{"formula": "Na3Y3HfSe8", "sg": "R-3m", "xc": "r²SCAN+rVV10", "mean electron mass [electron masses]": 0.65}
{"formula": "CsTl2MgF5", "sg": "Immm", "xc": "r2SCAN", "mean electron mass [electron masses]": 0.65}
{"formula": "InO(OH)", "sg": "P2_13", "xc": "r2SCAN", "mean electron mass [electron masses]": 0.24}
{"formula": "Li3Ni2Co2O8", "sg": "P-1", "xc": "r²SCAN+U", "mean electron mass [electron masses]": 5.00}
{"formula": "KCa2Ta3O10", "sg": "P4/mmm", "xc": "r2SCAN", "mean electron mass [electron masses]": 0.44}
{"formula": "Cs3La2AcS6", "sg": "C2/m", "xc": "r²SCAN+rVV10", "mean electron mass [electron masses]": 0.57}
{"formula": "Mg3FeO4", "sg": "P-1", "xc": "r²SCAN+U", "mean electron mass [electron masses]": 6.60}
{"formula": "CaZrN2", "sg": "R-3m", "xc": "r2SCAN", "mean electron mass [electron masses]": 0.32}